Relaxed structures from a DFT study of interstitial He at the Si core of the basal 90° Shockley partial in SiC (P63mc)

They can include metastable forms and reference structures, such as a clean host or a free molecule. Learned potentials proposed many of the starting structures, and made any amorphous part.

The defect in the dipole's cell (C448HeSi448, charge -2), relaxed in r2SCAN:
897
Lattice="19.5304 -20.1947 -1.4829 17.7455 20.1947 1.5496 0 0 12.3107" pbc="T T T"
C 7.013 -2.984 -0.081
Si 5.335 -2.256 -0.095
C 19.125 -17.962 -0.001
Si 20.916 -17.342 -0.013
C 15.726 -15.383 0.018
C 20.998 -15.447 0.005
Si 17.487 -14.78 0.015
Si 22.786 -14.825 0.005
C 17.514 -12.891 0.026
C 22.821 -12.921 0.026
Si 15.744 -12.27 0.027
Si 21.048 -12.284 0.026
Si 26.392 -12.312 0.045
C 10.429 -10.422 0.027
C 15.739 -10.391 0.038
C 21.053 -10.39 0.039
C 26.398 -10.397 0.048
Si 13.963 -9.781 0.038
Si 19.273 -9.757 0.041
Si 24.617 -9.748 0.044
C 8.647 -7.958 0.005
Si 10.418 -7.363 0.038
Si 6.934 -4.858 -0.03
Si 28.151 -4.595 0.023
C 33.726 -2.793 0.044
C 28.093 -2.671 -0.027
Si 26.163 -2.089 0.034
C 13.938 -7.9 0.051
C 19.245 -7.862 0.054
C 24.606 -7.838 0.051
C 29.968 -7.819 0.055
Si 15.693 -7.258 0.057
Si 21.018 -7.229 0.054
Si 26.388 -7.181 0.052
C 10.41 -5.512 0.061
C 15.638 -5.375 0.076
C 20.958 -5.341 0.064
C 26.36 -5.275 0.052
C 31.795 -5.285 0.065
Si 12.136 -4.822 0.08
Si 17.387 -4.727 0.074
Si 22.729 -4.692 0.062
C 12.08 -2.935 0.124
C 17.268 -2.835 0.089
C 22.605 -2.802 0.069
Si 15.476 -2.218 0.107
Si 20.785 -2.186 0.076
Si 31.952 -2.12 0.071
C 15.246 -0.333 0.133
C 20.56 -0.304 0.084
C 25.765 -0.247 0.065
C 32.217 -0.213 0.083
Si 18.763 0.321 0.094
Si 10.318 -2.411 0.154
Si 13.425 0.279 0.186
He 30.177 -0.985 0.309
C 9.896 -0.576 0.451
C 8.31 -0.562 1.104
Si 7.89 -2.395 1.444
C 2.942 -0.318 1.434
Si 4.765 0.292 1.379
C 4.948 2.183 1.441
Si 6.784 2.768 1.444
Si 18.271 -17.323 1.545
C 23.667 -15.47 1.54
Si 20.124 -14.807 1.549
Si 7.766 -7.358 1.538
C 7.779 -5.5 1.523
C 4.441 -2.878 1.457
Si 2.717 -2.214 1.467
C 28.381 -0.22 1.461
Si 36.703 0.339 1.542
Si 28.19 2.981 1.537
C 6.827 4.677 1.497
Si 10.429 10.447 1.545
C 15.798 12.314 1.541
C 21.1 12.279 1.538
Si 17.583 12.935 1.537
Si 22.872 12.88 1.537
Si 12.232 12.999 1.547
C 17.643 14.827 1.522
C 22.909 14.759 1.517
Si 14.086 15.503 1.532
Si 19.434 15.452 1.513
C 19.558 17.349 1.487
Si 17.813 18 1.499
C 18.349 -15.43 1.552
Si 14.851 -14.759 1.558
C 14.867 -12.879 1.566
C 20.161 -12.908 1.564
C 25.493 -12.945 1.578
Si 13.093 -12.276 1.566
Si 18.391 -12.275 1.568
Si 23.716 -12.294 1.569
C 13.089 -10.406 1.574
C 18.391 -10.388 1.579
C 23.724 -10.392 1.58
Si 11.312 -9.814 1.568
Si 16.614 -9.762 1.58
Si 21.941 -9.754 1.581
Si 27.29 -9.744 1.59
C 11.3 -7.949 1.577
C 16.585 -7.873 1.594
C 21.921 -7.853 1.591
C 27.289 -7.822 1.591
Si 13.051 -7.301 1.592
Si 18.348 -7.241 1.595
Si 23.7 -7.211 1.592
Si 29.072 -7.161 1.591
C 13.015 -5.426 1.615
C 18.287 -5.355 1.609
C 23.652 -5.317 1.599
C 29.066 -5.233 1.586
Si 9.54 -4.923 1.601
Si 14.748 -4.753 1.619
Si 20.047 -4.713 1.606
Si 25.433 -4.65 1.599
Si 30.879 -4.6 1.601
C 14.645 -2.86 1.646
C 19.921 -2.822 1.615
C 25.332 -2.755 1.61
C 30.899 -2.665 1.612
Si 18.118 -2.201 1.626
Si 23.475 -2.157 1.61
Si 34.672 -2.171 1.572
Si 28.868 -2.064 1.578
C 17.906 -0.316 1.635
C 23.207 -0.283 1.629
C 34.912 -0.28 1.557
Si 21.415 0.332 1.624
Si 26.616 0.39 1.606
C 10.511 2.085 1.646
C 15.935 2.203 1.632
C 21.249 2.226 1.604
C 26.478 2.292 1.575
C 31.671 2.395 1.567
Si 12.304 2.771 1.639
Si 17.701 2.837 1.614
Si 22.998 2.861 1.594
Si 33.419 2.935 1.561
C 12.238 4.674 1.598
C 17.614 4.727 1.592
C 22.925 4.751 1.581
C 28.188 4.845 1.556
Si 8.632 5.29 1.56
Si 14.022 5.335 1.593
Si 19.383 5.361 1.584
Si 24.676 5.406 1.575
Si 29.953 5.446 1.564
C 8.64 7.221 1.554
C 13.992 7.243 1.573
C 19.339 7.256 1.57
C 24.646 7.285 1.57
C 29.957 7.319 1.573
Si 12.206 7.871 1.568
Si 17.56 7.88 1.57
Si 22.874 7.881 1.567
Si 28.181 7.909 1.571
C 12.206 9.783 1.554
C 17.55 9.772 1.556
C 22.858 9.758 1.557
Si 15.776 10.413 1.554
Si 21.091 10.391 1.553
Si 26.398 10.37 1.564
C 9.556 -3.091 1.664
Si 12.864 -2.261 1.672
Si 16.1 0.309 1.66
Si 31.502 0.542 1.705
C 12.573 -0.377 1.753
Si 10.705 0.185 1.888
Si 7.495 0.205 2.753
Si 29.385 0.565 2.801
C 5.625 -0.362 2.888
Si 6.934 -4.858 3.048
C 7.013 -2.984 2.997
Si 5.335 -2.256 2.983
Si 2.085 0.322 2.985
C 7.691 2.104 2.972
C 2.256 2.215 3.004
Si 4.066 2.827 2.99
Si 5.937 5.334 3.038
Si 22.07 15.418 3.048
C 16.9 17.367 3.043
C 19.129 -17.965 3.08
Si 20.917 -17.343 3.067
C 15.705 -15.415 3.094
C 20.998 -15.448 3.084
Si 17.475 -14.796 3.093
Si 22.786 -14.825 3.084
C 17.508 -12.901 3.103
C 22.821 -12.921 3.105
Si 15.742 -12.272 3.108
Si 21.047 -12.284 3.105
Si 26.392 -12.312 3.124
C 10.428 -10.422 3.103
C 15.738 -10.392 3.117
C 21.053 -10.39 3.118
C 26.399 -10.397 3.127
Si 13.962 -9.781 3.116
Si 19.273 -9.757 3.12
Si 24.617 -9.748 3.122
C 8.646 -7.959 3.083
C 13.938 -7.901 3.129
C 19.246 -7.862 3.132
C 24.606 -7.838 3.129
C 29.969 -7.82 3.131
Si 10.418 -7.363 3.115
Si 15.693 -7.259 3.135
Si 21.017 -7.229 3.132
Si 26.388 -7.182 3.132
C 10.409 -5.512 3.138
C 20.958 -5.341 3.142
C 26.36 -5.277 3.139
C 31.801 -5.297 3.12
Si 22.728 -4.692 3.141
Si 28.151 -4.6 3.142
C 22.602 -2.804 3.148
C 33.733 -2.803 3.105
Si 31.954 -2.114 3.121
Si 34.104 0.358 3.114
C 23.879 2.248 3.13
C 34.245 2.256 3.1
C 29.056 2.387 3.056
Si 9.547 2.693 3.138
Si 20.36 2.846 3.141
Si 25.605 2.913 3.117
Si 30.802 2.994 3.1
C 9.532 4.628 3.117
C 14.935 4.712 3.136
C 20.276 4.735 3.124
C 25.561 4.795 3.104
C 30.831 4.853 3.111
Si 11.323 5.3 3.128
Si 16.711 5.354 3.128
Si 22.037 5.371 3.117
Si 27.312 5.439 3.099
C 11.313 7.223 3.108
C 16.671 7.254 3.111
C 21.997 7.261 3.107
C 27.299 7.311 3.106
Si 9.533 7.871 3.094
Si 14.886 7.877 3.109
Si 20.223 7.878 3.106
Si 25.525 7.895 3.106
C 9.537 9.791 3.083
C 14.881 9.777 3.095
C 20.208 9.764 3.094
C 25.512 9.762 3.102
Si 13.103 10.427 3.09
Si 18.439 10.403 3.092
Si 23.74 10.375 3.095
C 13.123 12.339 3.08
C 18.457 12.3 3.077
C 23.739 12.252 3.08
Si 20.234 12.915 3.073
Si 14.916 12.954 3.077
C 14.972 14.849 3.066
C 20.29 14.805 3.055
Si 16.775 15.471 3.059
C 15.638 -5.375 3.154
Si 12.136 -4.822 3.158
Si 17.386 -4.727 3.152
C 12.08 -2.935 3.202
C 17.268 -2.835 3.166
C 28.086 -2.679 3.165
Si 10.318 -2.411 3.231
Si 15.476 -2.219 3.184
Si 20.783 -2.187 3.153
Si 26.194 -2.091 3.174
C 15.246 -0.333 3.209
C 20.553 -0.306 3.156
C 25.888 -0.227 3.203
C 32.365 -0.25 3.151
Si 18.761 0.321 3.167
Si 24.07 0.358 3.17
C 13.243 2.172 3.189
C 18.601 2.215 3.153
Si 15.019 2.819 3.168
Si 13.424 0.279 3.264
C 9.896 -0.576 3.529
C 8.31 -0.562 4.182
C 4.441 -2.879 4.535
Si 7.89 -2.395 4.522
Si 2.717 -2.215 4.545
C 2.942 -0.319 4.513
C 29.687 -0.197 4.509
Si 4.765 0.292 4.457
C 4.948 2.183 4.52
Si 6.784 2.768 4.522
Si 18.259 -17.33 4.62
C 23.667 -15.471 4.619
C 18.342 -15.437 4.629
Si 14.838 -14.778 4.634
Si 20.12 -14.81 4.626
C 14.863 -12.891 4.643
C 20.158 -12.911 4.641
Si 13.093 -12.276 4.644
Si 18.388 -12.28 4.644
Si 23.716 -12.294 4.648
Si 11.312 -9.814 4.646
Si 7.766 -7.359 4.616
C 7.778 -5.5 4.601
Si 34.674 -2.176 4.644
Si 29.202 -2.033 4.621
Si 36.714 0.336 4.63
C 31.613 2.286 4.632
Si 33.381 2.888 4.637
Si 28.188 2.967 4.617
C 6.827 4.677 4.575
C 28.192 4.842 4.629
Si 8.632 5.29 4.638
Si 24.678 5.402 4.646
Si 29.951 5.448 4.649
C 8.64 7.221 4.632
C 19.339 7.256 4.647
C 24.647 7.283 4.642
Si 12.206 7.87 4.645
Si 17.561 7.88 4.647
Si 22.875 7.881 4.643
Si 28.181 7.909 4.648
C 12.206 9.783 4.63
C 17.55 9.772 4.633
C 22.858 9.758 4.635
Si 10.429 10.447 4.622
Si 15.776 10.412 4.631
Si 21.091 10.39 4.631
Si 26.398 10.37 4.641
C 15.799 12.314 4.617
C 21.1 12.279 4.615
Si 17.583 12.934 4.613
Si 22.872 12.88 4.615
Si 12.234 12.994 4.613
C 17.644 14.825 4.598
C 22.909 14.759 4.594
Si 14.09 15.5 4.602
Si 19.435 15.451 4.59
C 19.56 17.348 4.564
Si 17.816 17.999 4.575
C 18.026 19.895 4.562
C 25.493 -12.945 4.656
C 13.089 -10.406 4.652
C 18.39 -10.391 4.656
C 23.725 -10.391 4.659
Si 16.614 -9.763 4.658
Si 21.942 -9.753 4.659
Si 27.291 -9.743 4.669
C 11.3 -7.949 4.654
C 16.585 -7.873 4.672
C 21.922 -7.853 4.669
C 27.293 -7.821 4.67
Si 13.051 -7.301 4.669
Si 18.348 -7.241 4.673
Si 23.7 -7.209 4.67
Si 29.077 -7.166 4.673
C 13.014 -5.426 4.692
C 18.287 -5.355 4.687
C 23.65 -5.317 4.678
C 29.089 -5.245 4.67
Si 9.54 -4.923 4.679
Si 14.747 -4.753 4.697
Si 20.046 -4.712 4.684
Si 25.429 -4.645 4.681
Si 30.921 -4.648 4.667
C 9.556 -3.091 4.742
C 14.645 -2.859 4.723
C 19.92 -2.822 4.692
C 25.314 -2.756 4.696
C 31.001 -2.756 4.663
Si 12.864 -2.261 4.75
Si 18.118 -2.201 4.703
Si 23.468 -2.155 4.692
C 17.905 -0.316 4.711
C 23.192 -0.284 4.687
C 34.933 -0.286 4.651
Si 16.1 0.309 4.737
Si 21.409 0.332 4.687
Si 31.467 0.382 4.652
C 10.511 2.085 4.723
C 15.934 2.203 4.709
C 21.249 2.226 4.677
C 26.446 2.365 4.666
Si 12.305 2.771 4.717
Si 17.701 2.837 4.691
Si 22.999 2.863 4.669
C 12.239 4.674 4.676
C 17.614 4.727 4.669
C 22.925 4.752 4.655
Si 14.023 5.335 4.671
Si 19.383 5.362 4.661
C 13.993 7.243 4.651
C 29.957 7.322 4.655
C 12.573 -0.377 4.831
Si 26.643 0.492 4.828
Si 10.705 0.185 4.966
Si 7.494 0.205 5.831
C 5.625 -0.362 5.967
Si 20.912 -17.345 6.144
Si 6.934 -4.858 6.125
C 7.012 -2.984 6.074
Si 5.335 -2.257 6.061
Si 2.087 0.321 6.066
Si 28.757 0.513 6.067
C 7.691 2.104 6.05
C 2.257 2.214 6.083
C 29.023 2.381 6.149
Si 4.066 2.827 6.069
Si 5.937 5.334 6.116
C 14.973 14.846 6.141
C 20.29 14.805 6.132
Si 22.07 15.418 6.125
Si 16.776 15.469 6.135
C 16.902 17.364 6.118
C 19.119 -17.967 6.156
C 15.702 -15.42 6.171
C 20.995 -15.45 6.161
Si 17.47 -14.8 6.169
Si 22.784 -14.826 6.161
C 17.506 -12.905 6.181
C 22.82 -12.921 6.182
Si 15.74 -12.276 6.183
Si 21.046 -12.285 6.182
Si 26.392 -12.311 6.201
C 10.429 -10.423 6.181
C 15.738 -10.394 6.194
C 21.053 -10.391 6.195
C 26.4 -10.397 6.204
Si 13.963 -9.781 6.193
Si 19.272 -9.758 6.197
Si 24.62 -9.744 6.2
C 8.646 -7.959 6.16
C 13.938 -7.901 6.206
C 19.245 -7.863 6.209
C 24.612 -7.831 6.207
C 29.972 -7.826 6.211
Si 10.418 -7.364 6.193
Si 15.693 -7.259 6.213
Si 21.017 -7.229 6.21
Si 26.397 -7.17 6.208
C 10.409 -5.513 6.216
C 15.638 -5.375 6.231
C 20.957 -5.341 6.22
C 26.378 -5.255 6.212
C 31.812 -5.314 6.206
Si 12.136 -4.822 6.235
Si 17.386 -4.726 6.229
Si 22.727 -4.69 6.219
Si 28.175 -4.554 6.198
C 17.267 -2.835 6.243
C 22.598 -2.803 6.226
C 33.744 -2.807 6.187
C 28.168 -2.58 6.182
Si 20.781 -2.185 6.23
Si 31.968 -2.14 6.197
Si 26.196 -2.049 6.227
C 20.554 -0.304 6.23
C 32.281 -0.26 6.189
Si 18.76 0.321 6.243
Si 24.011 0.357 6.243
Si 34.062 0.352 6.178
C 18.6 2.215 6.23
C 34.228 2.246 6.176
C 23.862 2.254 6.209
Si 9.548 2.693 6.216
Si 15.019 2.819 6.245
Si 20.359 2.846 6.217
Si 25.582 2.943 6.202
Si 30.77 2.93 6.172
C 9.532 4.628 6.195
C 14.936 4.712 6.214
C 20.276 4.735 6.201
C 25.551 4.818 6.188
C 30.822 4.815 6.182
Si 11.324 5.3 6.206
Si 16.712 5.354 6.206
Si 22.038 5.372 6.194
Si 27.31 5.441 6.173
C 11.313 7.223 6.186
C 16.672 7.254 6.189
C 21.997 7.262 6.184
C 27.299 7.313 6.182
Si 9.533 7.87 6.171
Si 14.886 7.877 6.187
Si 20.224 7.878 6.184
Si 25.524 7.895 6.181
C 9.538 9.791 6.161
C 14.881 9.777 6.172
C 20.208 9.765 6.172
C 25.512 9.762 6.179
Si 13.103 10.426 6.166
Si 18.439 10.403 6.169
Si 23.74 10.376 6.172
C 13.123 12.337 6.154
C 18.457 12.299 6.155
C 23.739 12.252 6.158
Si 20.234 12.915 6.151
Si 14.916 12.953 6.154
C 12.08 -2.935 6.28
Si 10.318 -2.411 6.309
Si 15.476 -2.218 6.262
C 15.247 -0.333 6.287
C 25.738 -0.232 6.283
Si 13.425 0.279 6.341
C 13.244 2.172 6.267
C 9.896 -0.577 6.607
C 8.31 -0.562 7.26
Si 4.765 0.291 7.536
C 4.44 -2.879 7.613
Si 7.89 -2.395 7.599
Si 2.716 -2.215 7.624
C 2.942 -0.319 7.594
C 29.675 -0.188 7.616
C 4.948 2.183 7.598
Si 6.784 2.768 7.6
C 19.56 17.348 7.642
C 18.031 19.893 7.647
Si 18.254 -17.331 7.696
C 23.666 -15.471 7.695
C 18.34 -15.437 7.706
Si 14.84 -14.775 7.711
Si 20.118 -14.811 7.703
C 14.864 -12.889 7.72
C 20.157 -12.911 7.718
C 25.493 -12.945 7.733
Si 13.094 -12.276 7.719
Si 18.387 -12.281 7.721
Si 23.716 -12.293 7.724
C 13.089 -10.407 7.729
C 18.39 -10.392 7.733
C 23.726 -10.389 7.735
Si 11.312 -9.815 7.723
Si 16.613 -9.764 7.735
Si 21.942 -9.753 7.735
Si 27.292 -9.742 7.745
C 11.3 -7.95 7.732
C 16.584 -7.874 7.749
C 21.923 -7.852 7.746
C 27.294 -7.818 7.746
Si 7.766 -7.359 7.694
Si 13.051 -7.301 7.747
Si 23.703 -7.206 7.747
Si 29.077 -7.16 7.745
C 7.778 -5.5 7.678
C 29.089 -5.231 7.737
Si 30.922 -4.647 7.743
C 31.006 -2.756 7.737
Si 34.671 -2.179 7.724
Si 29.208 -2.016 7.703
C 34.902 -0.287 7.72
Si 36.696 0.335 7.703
Si 31.422 0.385 7.71
C 31.606 2.279 7.71
C 26.434 2.379 7.737
Si 22.99 2.866 7.746
Si 33.369 2.882 7.714
Si 28.17 2.993 7.694
C 6.827 4.676 7.653
C 17.615 4.727 7.747
C 22.921 4.756 7.734
C 28.186 4.86 7.71
Si 8.632 5.29 7.716
Si 14.023 5.334 7.749
Si 19.384 5.361 7.739
Si 24.671 5.417 7.726
Si 29.952 5.44 7.721
C 8.64 7.221 7.71
C 13.993 7.242 7.729
C 19.34 7.256 7.725
C 24.644 7.294 7.722
C 29.958 7.317 7.729
Si 12.207 7.87 7.723
Si 17.561 7.88 7.725
Si 22.873 7.884 7.722
Si 28.181 7.908 7.723
C 12.208 9.782 7.708
C 17.55 9.772 7.711
C 22.856 9.76 7.712
Si 10.43 10.444 7.701
Si 15.776 10.412 7.708
Si 21.09 10.392 7.708
Si 26.397 10.368 7.719
C 15.798 12.313 7.695
C 21.099 12.28 7.693
Si 17.582 12.934 7.692
Si 22.871 12.88 7.692
Si 12.239 12.984 7.695
C 17.644 14.826 7.677
C 22.908 14.759 7.672
Si 14.097 15.493 7.681
Si 19.434 15.451 7.668
Si 17.815 17.998 7.654
Si 18.348 -7.241 7.75
C 13.014 -5.426 7.77
C 18.286 -5.355 7.764
C 23.655 -5.314 7.754
Si 9.54 -4.923 7.756
Si 14.747 -4.753 7.775
Si 20.045 -4.712 7.761
Si 25.436 -4.639 7.752
C 9.557 -3.091 7.82
C 14.646 -2.859 7.801
C 19.918 -2.821 7.769
C 25.328 -2.754 7.757
Si 12.864 -2.261 7.827
Si 18.117 -2.2 7.781
Si 23.471 -2.15 7.762
C 17.906 -0.315 7.788
C 23.163 -0.284 7.773
Si 16.101 0.309 7.814
Si 21.395 0.333 7.772
Si 26.671 0.493 7.794
C 10.511 2.085 7.801
C 15.935 2.203 7.787
C 21.241 2.228 7.757
Si 12.305 2.771 7.795
Si 17.701 2.837 7.769
C 12.239 4.674 7.753
C 12.574 -0.377 7.909
Si 10.705 0.185 8.044
Si 7.495 0.205 8.909
C 5.626 -0.362 9.044
Si 5.335 -2.256 9.139
Si 2.079 0.321 9.143
Si 28.787 0.53 9.131
C 7.691 2.104 9.128
Si 4.064 2.826 9.145
C 19.12 -17.965 9.231
Si 20.912 -17.344 9.22
C 15.702 -15.416 9.249
C 20.996 -15.449 9.237
Si 17.472 -14.797 9.248
Si 22.784 -14.826 9.238
C 8.646 -7.959 9.238
Si 6.934 -4.858 9.203
C 7.013 -2.984 9.152
C 28.159 -2.597 9.246
C 2.254 2.213 9.159
C 29.026 2.404 9.225
Si 30.771 2.94 9.244
Si 5.937 5.334 9.193
Si 27.305 5.453 9.249
Si 9.533 7.87 9.249
C 9.537 9.789 9.239
C 20.207 9.765 9.25
Si 13.105 10.424 9.246
Si 18.439 10.403 9.248
Si 23.739 10.377 9.25
C 13.126 12.333 9.236
C 18.456 12.3 9.233
C 23.738 12.253 9.236
Si 20.233 12.916 9.229
Si 14.917 12.952 9.233
C 14.975 14.846 9.223
C 20.289 14.806 9.211
Si 22.07 15.418 9.203
Si 16.776 15.469 9.214
C 16.901 17.365 9.198
C 17.507 -12.902 9.259
C 22.821 -12.921 9.258
Si 15.74 -12.274 9.26
Si 21.047 -12.284 9.259
Si 26.392 -12.311 9.278
C 10.429 -10.422 9.26
C 15.738 -10.393 9.271
C 21.053 -10.39 9.271
C 26.399 -10.396 9.281
Si 13.962 -9.781 9.271
Si 19.273 -9.757 9.273
Si 24.619 -9.745 9.277
C 13.938 -7.901 9.284
C 19.245 -7.862 9.286
C 24.611 -7.832 9.284
C 29.972 -7.824 9.285
Si 10.418 -7.364 9.27
Si 15.693 -7.259 9.29
Si 21.017 -7.229 9.286
Si 26.396 -7.172 9.285
C 10.41 -5.512 9.294
C 15.638 -5.375 9.309
C 20.957 -5.341 9.296
C 26.376 -5.26 9.286
C 31.809 -5.31 9.286
Si 12.136 -4.822 9.313
Si 17.386 -4.726 9.307
Si 22.727 -4.691 9.294
Si 28.172 -4.562 9.27
C 17.268 -2.834 9.322
C 22.597 -2.804 9.299
C 33.739 -2.805 9.269
Si 15.477 -2.218 9.34
Si 20.78 -2.185 9.306
Si 26.193 -2.058 9.287
Si 31.964 -2.135 9.274
C 20.546 -0.304 9.314
C 32.262 -0.255 9.264
C 25.78 -0.234 9.323
Si 18.757 0.322 9.324
Si 24.024 0.354 9.302
Si 34.043 0.353 9.257
C 13.244 2.172 9.345
C 18.599 2.216 9.31
C 34.222 2.246 9.252
C 23.859 2.253 9.284
Si 9.548 2.693 9.293
Si 15.02 2.819 9.323
Si 20.358 2.847 9.296
Si 25.572 2.955 9.262
C 9.532 4.628 9.272
C 14.936 4.712 9.292
C 20.276 4.736 9.281
C 25.546 4.828 9.264
C 30.826 4.822 9.259
Si 11.324 5.3 9.284
Si 16.712 5.354 9.284
Si 22.038 5.373 9.273
C 11.313 7.224 9.264
C 16.672 7.253 9.267
C 21.997 7.263 9.263
C 27.297 7.321 9.261
Si 14.887 7.877 9.265
Si 20.223 7.879 9.262
Si 25.522 7.897 9.262
C 14.882 9.776 9.25
C 25.511 9.764 9.258
C 12.081 -2.935 9.357
Si 10.319 -2.411 9.387
C 15.248 -0.333 9.365
Si 13.425 0.279 9.419
C 9.897 -0.576 9.684
C 8.311 -0.562 10.337
Si 4.765 0.292 10.612
C 4.44 -2.878 10.69
Si 7.89 -2.395 10.677
Si 2.716 -2.214 10.701
C 2.941 -0.319 10.668
C 29.65 -0.192 10.687
C 4.948 2.183 10.674
Si 6.784 2.768 10.677
C 6.827 4.676 10.73
C 22.908 14.759 10.75
Si 19.433 15.452 10.747
C 19.556 17.349 10.721
Si 17.81 17.999 10.733
C 18.015 19.894 10.723
Si 18.264 -17.325 10.773
C 23.667 -15.471 10.773
C 18.346 -15.432 10.783
Si 14.844 -14.769 10.79
Si 20.122 -14.808 10.78
C 14.864 -12.885 10.798
C 20.16 -12.909 10.795
C 25.493 -12.945 10.81
Si 13.093 -12.275 10.797
Si 18.391 -12.276 10.798
Si 23.716 -12.293 10.802
C 13.089 -10.405 10.807
C 18.391 -10.388 10.809
C 23.725 -10.391 10.812
Si 11.312 -9.814 10.802
Si 16.614 -9.762 10.812
Si 21.941 -9.754 10.813
Si 27.29 -9.743 10.823
C 11.3 -7.949 10.81
C 16.585 -7.873 10.826
C 21.921 -7.853 10.823
C 27.292 -7.821 10.823
Si 7.766 -7.358 10.771
Si 13.051 -7.301 10.825
Si 18.348 -7.241 10.828
Si 23.699 -7.21 10.824
Si 29.077 -7.165 10.82
C 7.778 -5.5 10.756
C 13.015 -5.426 10.848
C 18.287 -5.354 10.842
C 23.649 -5.319 10.83
C 29.088 -5.244 10.809
Si 9.541 -4.923 10.834
Si 20.047 -4.712 10.839
Si 25.428 -4.65 10.823
Si 30.916 -4.641 10.823
C 19.922 -2.821 10.849
C 25.31 -2.767 10.817
C 30.995 -2.745 10.823
Si 23.466 -2.154 10.832
Si 34.661 -2.172 10.806
Si 29.184 -2.045 10.758
C 23.175 -0.283 10.844
C 34.88 -0.28 10.805
Si 21.401 0.333 10.848
Si 36.685 0.337 10.783
Si 31.412 0.398 10.792
Si 26.632 0.533 10.843
C 21.244 2.227 10.837
C 31.604 2.286 10.788
C 26.426 2.401 10.796
Si 17.701 2.837 10.848
Si 22.994 2.864 10.825
Si 33.372 2.887 10.792
Si 28.17 3.017 10.757
C 12.239 4.674 10.831
C 17.614 4.727 10.826
C 22.924 4.753 10.814
C 28.187 4.872 10.787
Si 8.631 5.29 10.794
Si 14.023 5.335 10.827
Si 19.383 5.362 10.818
Si 24.675 5.408 10.81
Si 29.955 5.448 10.795
C 8.64 7.221 10.787
C 13.993 7.243 10.806
C 19.34 7.256 10.804
C 24.646 7.288 10.805
C 29.959 7.322 10.806
Si 12.206 7.871 10.801
Si 17.561 7.88 10.803
Si 22.874 7.882 10.801
Si 28.181 7.909 10.803
C 12.207 9.783 10.787
C 17.55 9.772 10.789
C 22.857 9.759 10.791
Si 10.429 10.445 10.777
Si 15.776 10.413 10.787
Si 21.091 10.391 10.786
Si 26.397 10.369 10.797
C 15.797 12.315 10.776
C 21.099 12.28 10.771
Si 17.582 12.935 10.771
Si 22.871 12.881 10.77
Si 12.238 12.986 10.774
C 17.642 14.827 10.757
Si 14.094 15.496 10.761
Si 14.748 -4.753 10.852
C 9.557 -3.091 10.897
C 14.646 -2.859 10.879
Si 12.864 -2.261 10.905
Si 18.119 -2.2 10.86
C 17.907 -0.316 10.87
Si 16.101 0.309 10.894
C 10.511 2.085 10.879
C 15.935 2.203 10.866
Si 12.305 2.771 10.873
C 12.574 -0.377 10.986
Si 10.705 0.185 11.121
Si 7.495 0.205 11.986
Si 28.65 0.58 12.045
C 5.625 -0.362 12.121
Si 2.083 0.322 12.217
C 7.691 2.104 12.205
C 2.255 2.214 12.236
Si 4.065 2.827 12.222
C 34.233 2.259 12.331
C 29.028 2.392 12.297
Si 30.787 2.947 12.327
C 9.532 4.628 12.35
C 30.823 4.826 12.335
Si 5.937 5.334 12.271
Si 27.309 5.446 12.334
C 11.313 7.224 12.341
C 16.671 7.254 12.344
C 21.997 7.261 12.341
C 27.298 7.315 12.341
Si 9.533 7.871 12.327
Si 14.886 7.878 12.343
Si 20.223 7.878 12.34
Si 25.524 7.897 12.341
C 9.537 9.791 12.316
C 14.881 9.778 12.328
C 20.208 9.764 12.328
C 25.512 9.763 12.336
Si 13.103 10.428 12.326
Si 18.439 10.403 12.325
Si 23.74 10.376 12.328
C 13.121 12.342 12.319
C 18.457 12.3 12.311
C 23.739 12.252 12.313
Si 20.234 12.916 12.307
Si 14.915 12.955 12.313
C 20.289 14.806 12.288
C 14.969 14.85 12.305
Si 22.07 15.418 12.281
Si 16.772 15.472 12.294
C 16.893 17.369 12.279
Si 24.019 0.35 12.378
Si 34.03 0.37 12.352
C 13.244 2.172 12.423
C 18.602 2.215 12.388
C 23.868 2.249 12.366
Si 9.548 2.693 12.371
Si 15.019 2.819 12.401
Si 20.36 2.846 12.375
Si 25.595 2.924 12.354
C 14.935 4.712 12.37
C 20.276 4.735 12.359
C 25.556 4.804 12.353
Si 11.323 5.3 12.361
Si 16.712 5.354 12.362
Si 22.038 5.371 12.352
C 18.023 19.895 13.793
